DFT results

B3LYP-D4/C-PCM with no outer waters gives [Hf(NO$_2$)(OH)$_3$(H$_2$O)$_2$] dissolved in water (distorted octahedral, singlet, ligand bound by 1 O; ligand, in any protonation state: nitrite) a Hf-O(ligand) coordination bond length of 2.280 angstrom, a shortest hafnium–hydroxide bond length of 1.993 angstrom, a longest Hf–OH bond of 1.999 angstrom, a min. Hf–water bond length of 2.279 angstrom and a longest Hf–water bond distance of 2.329 angstrom.